MnP-type nickel monosilicide, arsenic replacing silicon (AsSi) by RPBE (remark: not checked against measurements) -> relaxation volume ΔV_rel 4.0 Å3, strain derivative of the formation energy under tensile biaxial strain in the (001) plane -58 meV/%, ∂E_form/∂ε for [100] uniaxial loading with free lateral relaxation, tensile strain positive -7 meV/%
substitutional P at the Al site 4.3 Å below the Al/Rh-terminated RhAl(110) surface by BEEF-vdW on rescaled rev-vdW-DF2 geometries (remark: the same calculation in rev-vdW-DF2 missed its lab check on pure metals) -> P-on-Al defect formation energy E_f (chemical potentials: gas-phase PH3 − 3/2 H2 for P, elemental solid for Al) 2.00 eV
CH3CH(CH3)OH(ads) → CH3CH(CH3)O(ads) + H(ads) on the Ir(111) surface by harmonic transition-state theory on RPBE//rev-vdW-DF2 -> log10 of the forward rate constant in s⁻¹ at 200 °C 5.0, log10 of the forward rate constant in s⁻¹ at 300 °C 6.3, log10 of the forward rate constant in s⁻¹ at 400 °C 7.2, lg(k_rev/s⁻¹) at 300 °C, site-normalised, unit coverages 8.5, base-10 logarithm of the reactive sticking coefficient at 300 °C -11.2
Ru(0001) (clean surface), inhibitor layer of 1,3-diisopropylimidazol-2-ylidene (bound by IiPr → C9H15N2* + ½ H2), in-plane cell area 1.57 nm² by r2SCAN+rVV10 (remark: this method missed its lab check on layers' densities and losses) -> reaction energy per added molecule from 0 to 0.6 per nm² -2.81 eV, reaction energy per added molecule from 0.6 to 1.3 per nm² -2.41 eV, reaction energy per added molecule from 1.3 to 1.9 per nm² -1.43 eV
hydroxylated α-Al2O3(0001), with 15.3 bridging OH per nm², reaction O-H* + AlMe2(OiPr) → O-AlMe2* + iPrOH (first ligand exchange), 1.37 nm² cell by HSE06-D3(BJ)//r2SCAN+rVV10 (remark: r2SCAN+rVV10 missed its lab check on barriers) -> transition-state energy above the adsorbed reactants 0.63 eV, E_TS relative to the separated reactants -1.70 eV, backward activation energy from the adsorbed product complex 0.39 eV, largest energy rise from any state to any later state along the reaction coordinate, including product desorption 1.52 eV
the gas-phase reaction BF(OH)2 → BF(OH) + OH by PBE0-D3(BJ) (remark: not checked against measurements) -> bond dissociation enthalpy at 298 K 602.2 kJ mol⁻¹, reaction entropy at 298 K and 1 bar 163 J/(mol K)
amorphous InGaZnO4 of low density (5.24 g/cm³), In atom (with a share of the trapped electrons; neighbours O at 2.16, 2.18 and 2.19 Å; nearest metal Ga at 3.07 Å; 2.86 Å from the defect) at interstitial H (charge -1; as a hydroxyl; nearest metals Zn at 2.4 Å, In at 2.7 Å, Zn at 2.8 Å, In at 2.9 Å and In at 2.9 Å) by LAK on r2SCAN geometries (remark: such values missed their lab check, which had only other elements; a learned potential made the glass; it may ionize in a larger cell; metals trap two of the electrons, and in HSE06 such forms are almost never as stable as charge +1) -> C_Q(¹¹⁵In) -103 MHz, EFG asymmetry parameter η 0.47
free-standing Hf0.5Zr0.5O2 slab (parent phase: polar orthorhombic Pca21, orientation: (111), cation layers: 5), polar axis c, Hf and Zr in alternate planes, at +1.5% biaxial strain, with 1 × (OH⁻ added on the positive face and H⁺ added on the negative face) per 47 Å² cell by r2SCAN+rVV10 (remark: the same calculation in HSE06 missed its lab check; sensitive to the arrangement of H; the k-mesh can miss a band edge) -> IE from the bulk valence band edge (P⁺ face) 6.99 eV, bulk-referenced ionization potential of the negatively polarized surface 6.30 eV
gaseous Zn(OSiH3), name: (siloxo)zinc by PBE0-D3(BJ)//ωB97X-D3(BJ) (remark: not checked against measurements; the ion is at best metastable) -> adiabatic IP 8.76 eV
aqueous-phase [RuF(H2O)5]+, octahedral, spin multiplicity 1 by ωB97M-V/SMD//B3LYP-D4 with no outer waters -> Ru charge in Knizia's intrinsic atomic orbital scheme 0.96 e, q_IAO(F ligand) -0.76 e, mean IAO charge of the aqua ligands 0.16 e, maximum hydrogen IAO charge 0.434 e
the reaction CH3NH* → CH3* + NH* on Si-terminated tetragonal WSi2(112) by RPBE//rev-vdW-DF2 (remark: the surface itself rearranges) -> activation energy from the adsorbed reactant 2.57 eV
Heusler Ni2TiGa (Fm-3m), r2SCAN structure by PBEsol + Boltzmann transport with a constant relaxation time (remark: the same calculation in r2SCAN missed its lab check on Hall coefficients for a constant mean free path; the lattice has imaginary phonons at 295 K in one or more functionals; the mean Hall coefficient's sign depends on the scattering that is assumed) -> ordinary Hall coefficient for ω_cτ ≪ 1 at 295 K (R_H < 0 for electrons) 0.495 ×10⁻¹⁰ m³/C
W(110) (clean surface), reaction [C5H4N]* + HfCp2Me2 → Me* + [C5H4N]Hf(C5H5)2Me* (HfCp2Me2 = bis(cyclopentadienyl)dimethylhafnium) at a full inhibitor layer of pyridine (bound by pyridine → C5H4N* + ½ H2; 4.7 per nm²), less one molecule per cell,, in-plane cell area 1.48 nm² by optB88-vdW//r2SCAN+rVV10 (remark: not checked against measurements; from a constrained structure, not a true saddle) -> TS energy relative to separated reactants 1.21 eV, ΔE‡ (from the adsorbed state) 2.32 eV
gaseous CHF2CF2, name: 1,1,2,2-tetrafluoroethyl radical by binary-encounter-Bethe (BEB) theory on Hartree-Fock orbitals with an ωB97M-V threshold (remark: not checked against measurements) -> total ionisation cross section σ_ion for 12 eV electrons 0.0750 Å², total ionisation cross section σ_ion for 15 eV electrons 0.194 Å², total ionisation cross section σ_ion for 20 eV electrons 0.624 Å², total ionisation cross section σ_ion for 30 eV electrons 2.55 Å², total ionisation cross section σ_ion for 50 eV electrons 5.08 Å², total ionisation cross section σ_ion for 70 eV electrons 6.26 Å²
gaseous Ni(acac)2, name: bis(acetylacetonato)nickel by ωB97M-V without VV10//ωB97X-D3(BJ) (remark: a ground state's spin is unsure; spin-contaminated) -> dipole moment 0.00 D
reaction MoCl5* + SiCl3* → MoCl4* + SiCl4* on the Si-terminated Mo3Si(110) surface by rev-vdW-DF2 -> r(Mo···Cl) of the scissile bond in the transition structure 3.06 Å, chlorine-silicon distance in the activated complex (bond being formed) 3.07 Å, abs(ν_imag) at the TS, rigid slab 107 cm^-1, transition-state net Bader charge of the adsorbate -1.95 e, ZPE difference between transition state and initial state -0.01 eV